DFT results

At the HSE06 on r²SCAN+rVV10 geometries level, polar Pca2₁ Hf0.5Zr0.5O2 with anion-site N at 3.12% and charge-compensating O vacancies at 1.56% of the O sites ((111) film, 0% biaxial strain, Hf16Zr16O61N2 SQS cell, homogeneous polarization switching with polar and spacer layers interchanged) shows a calculated band gap (at the transition state) of 4.46 eV.
At the optB88-vdW//rev-vdW-DF2 level, the reaction cyclo[CH(SiH)CHCHCHCH]* → (Cp)* + SiH* on Mo/Si-terminated tetragonal MoSi2(110) (remark: the same calculation in rev-vdW-DF2 missed its lab check) shows a reaction barrier measured from the adsorbed reactant of 0.67 eV.
According to B2GP-PLYP-D3(BJ)//ωB97X-D3(BJ), gaseous RhCp(CO)(thf) (name: carbonyl(cyclopentadienyl)(tetrahydrofuran)rhodium) (remark: not checked against measurements) has an ionization energy without geometry relaxation of 6.38 eV, an adiabatic IE of 6.09 eV and an adiabatic electron affinity (optimised anion fragmented but still loosely held together) of 0.88 eV.
According to LAK on r²SCAN geometries, InAlP2 (P-4m2) with 6.25% of the P sites occupied by S (1.4×10²¹ cm⁻³) (long-range-ordered alloy, regularly spaced neutral dopants, constrained to the pristine r2SCAN cell, no SO coupling) (remark: not checked against measurements; the Fermi level is uncertain; the sampled k-points may miss some valleys) has a Fermi energy measured from the bottom of the conduction band of 0.348 eV.
According to DD-r²SCAN + one-dimensional multiphonon theory with HSE06 coupling, the vacancy–gallium complex (Va_Zn–Ga_Zn) in InGaZnO4 [P2/m] (cation-ordered structure, total magnetic moment 1 μB for q = +2 and 0 μB for q = +1) (remark: one charge is never the lowest (negative U); other routes probably dominate; such values missed their lab check badly, and real capture can be far faster) has a σn (direct multiphonon, 300 K, q = +2) of 6.2e-16 cm².
At the r²SCAN+rVV10 on r²SCAN geometries level, the recoil ejection of I from the surface of H/Si(111) (initially one H atop each surface Si) with 0.9 × 10¹⁴ cm⁻² of the H replaced by I (outermost I atom with 1 I-Si bond to the surface, recoil along the outward surface normal, 1.15 nm² cell, 0 K) (remark: the same calculation in r2SCAN missed its lab check on differences between elements' cohesive energies) shows an energy to remove a neutral I atom to infinity without relaxation of 3.27 eV.
At the PBEsol on HSE06 geometries level, rhodium on the indium site in cubic In2O3 (charge +2, spin 1, on the In site with 6 O at a mean 2.18 Å, about Ci symmetry, nucleus: O with 1 Rh at 1.87 Å and 3 In at 2.28 to 2.45 Å, 1.87 Å from the atom with the most spin, mean of 2 alike) shows a ¹⁷O Fermi contact term of -5.49 MHz, a ¹⁷O dipolar hyperfine coupling T (A∥ = a_iso + 2T) of 11.4 MHz, a ¹⁷O NQCC of -2.52 MHz and a spin-up minus spin-down electron count in the atom's Voronoi cell of 0.295 electrons.
At the r²SCAN molecular dynamics level, one impact of a neutral 15 eV Ar atom on 1L-WS2 (normal incidence (polar angle 0°), impact parameter 0.1 Å to the highest W atom and 1.77 Å and 1.80 Å to two top-layer S atoms, slab temperature 0 K, depths below the host's topmost atom, negative above) (remark: one trajectory, not a mean) shows a substrate kinetic energy Ek at 74.4 fs of 3.50 eV, a substrate kinetic energy Ek at 90.5 fs of 2.53 eV, a substrate kinetic energy Ek at 103.9 fs of 4.90 eV, a substrate kinetic energy Ek at 116.7 fs of 7.23 eV, a substrate kinetic energy Ek at 160.5 fs of 5.41 eV and a substrate kinetic energy Ek at 499.6 fs of 2.96 eV.
According to ωB97X-D3(BJ), the gas-phase ligand-exchange TS for MoH(O)2F + SiH4 → MoH2(O)2 + SiH3F (S = 0 pathway) has a breaking Mo–F bond length of 2.05 Å, a Mo-F Mayer bond order (breaking bond) of 0.36, a breaking Si–H bond length of 1.74 Å, a Si-H Mayer bond order (breaking bond) of 0.40, a length of the forming Mo–H bond of 1.82 Å and a Mayer bond order of the incipient Mo···H bond of 0.56.
According to HISS, Ba on Hf's site next to Ta on Hf's site in monoclinic HfO2 [P21/c] (net spin 0 μB at charge +1 and 1 μB at charge 0) (remark: a lower electronic state was found; one charge is never the lowest (negative U); such values missed their lab check) has a relaxation energy in charge state +1, from the equilibrium geometry of charge state 0 of 2.79 eV, a Huang–Rhys factor in charge state +1, starting from the geometry of charge state 0 of 52, an effective mode energy in charge state +1, one-dimensional +1/0 configuration coordinate of 52 meV, a relaxation energy in charge state 0, from the equilibrium geometry of charge state +1 of 4.41 eV, a Huang–Rhys factor in charge state 0, starting from the geometry of charge state +1 of 130 and an effective mode energy in charge state 0, one-dimensional +1/0 configuration coordinate of 33 meV.
At the LAK ΔSCF on r²SCAN geometries level, a Zn atom (with a share of the trapped electrons; neighbours O at 2.03, 2.04 and 2.04 Å; nearest metal In at 2.77 Å; 2.45 Å from the defect) at interstitial H (charge -1; as a hydroxyl; nearest metals Zn at 2.4 Å, Zn at 2.4 Å, Zn at 2.5 Å, Zn at 2.8 Å and In at 2.9 Å) in amorphous oxide with a metal composition of In:Ga:Zn = 1:1:2 (remark: not checked against measurements; a learned potential made the glass; it may ionize in a larger cell; metals trap two of the electrons, and in HSE06 such forms are almost never as stable as charge +1; includes a lasting rearrangement of the glass; without the cell's charged background, about 0.2 eV higher per unit of positive charge) shows a Zn 2p core-level binding energy shift relative to the Zn average in the defect-free film of -0.38 eV.
At the RPBE//rev-vdW-DF2 level, the reaction SiFI3* → SiFI2* + I* on Si/Ti-terminated C54-TiSi2(131) (axes a < b < c) (remark: not checked against measurements; an adsorbate has partly split; close to its periodic image, so may depend on the cell's size) shows a ΔE of reaction with adsorbates at infinite separation of -1.43 eV.
According to r²SCAN+rVV10 on r²SCAN geometries, one impact of a neutral 15 eV Ar atom on bare amorphous Al2O3 (incident along the normal, aimed at a point 0.1 Å from the highest Al atom, on a line that passes 0.10 Å from Al 0.5 Å below the top and 1.69 Å from O at the top, slab at 0 K) (remark: not checked against measurements; one trajectory, not a mean; a learned potential made the glass) has a residual energy change ΔE (relaxed slab and departed species at rest minus unperturbed slab and free projectile) of 0.43 eV.
According to r²SCAN, silver on the zinc site in MgZn3Se4 [P-43m] (ordered phase of the alloy) (remark: this charge state isn't settled) has a d_min(Ag–Se), q = +1 of 2.57 Å and a displacement of Ag from the lattice site in charge state +1 of 0.05 Å.
According to ωB97M-V//r²SCAN+rVV10, the reaction Zr* + 4 F* + 4 Hhfac(g) → Zr vacancy + Zr(hfac)4(g) + 4 HF(g) at a top Zr atom (originally bonded to 6 F) on amorphous ZrF4 (lateral cell area of 1.39 nm²) (remark: r2SCAN+rVV10 missed its lab check on which materials etch; one site of one small amorphous model) has a net reaction energy per atom removed of 2.18 eV.
At the HSE06 level, the sulfur–aluminum complex (S_C–Al_C) in diamond (C) (charge 0, spin 1/2, about Cs symmetry, nucleus: S with 3 C at 1.71 to 1.72 Å and 1 Al at 2.01 Å, part of the defect and with the most spin) shows a quadrupole coupling constant (QCC) eQV_zz/h for sulfur-33 of 34.0 MHz, an EFG asymmetry parameter η of 0.15, a spin-up minus spin-down electron count in the atom's Voronoi cell of 0.321 electrons, an integrated s spin density inside the atomic PAW sphere of 0.046 electrons, a Np↑ − Np↓ in the atom's PAW sphere of 0.097 electrons and an integrated d spin density inside the atomic PAW sphere of 0.115 electrons.